{"compound": "Sr₄Se₂BrCl₃", "space_group": "Cm", "system": "lattice fixed to that of Sr₄Te₂BrCl₃", "method": "DD-r²SCANH", "calculated smallest direct gap [eV]": 5.401}
{"compound": "NbSn₃S₈", "space_group": "P3̄m1", "system": "at 1 GPa", "method": "r²SCAN+D3(BJ)", "lattice constant a [Å]": 7.281, "lattice constant c [Å]": 5.717, "density [g/cm³]": 4.463, "mean distance to the nearest neighbour [Å]": 2.517, "shortest distance from S to its first shell of neighbours [Å]": 2.485, "longest distance from S to its first shell of neighbours [Å]": 2.575}
{"compound": "HfSeTe", "space_group": "P3m1", "system": "+3.6% uniaxial strain along [11-20]", "method": "r²SCAN+rVV10", "density of states within about 0.2 eV of the Fermi level [states/eV per atom]": 0.164}
{"compound": "In4As3Bi", "space_group": "Amm2", "method": "PBEsol", "volume [Å³ per atom]": 30.5}
{"compound": "Pb3Ge5", "space_group": "Amm2", "method": "PBEsol", "elastic Debye temperature [K]": 169.5}
{"compound": "ilmenite-type MgSnO₃", "method": "PBEsol", "remark": "doubtful: two programs disagree under PBEsol", "birefringence (extraordinary less ordinary index)": -0.098}
{"compound": "BaSn₂Te₃", "space_group": "C2/c", "method": "PBEsol", "hole mass (harmonic mean over directions) [m_e]": 0.597}
{"compound": "AuTeH", "space_group": "P1̄", "method": "rVV10", "volume [Å³ per atom]": 25.0}